DD-PBE0 on HSE06 geometries gives the v_O-La_Zr complex in monoclinic ZrO2 [P21/c] (charge +2, spin 1/2, on the O site with 3 Zr at a mean 2.09 Å, about C1 symmetry, nucleus: Zr with 7 O at 2.04 to 2.25 Å, 2.21 Å from the atom with the most spin) (remark: the isotropic part lacks core polarization) an anisotropic component (A∥ − A_iso)/2 of the ⁹¹Zr hyperfine tensor of 0.52 MHz.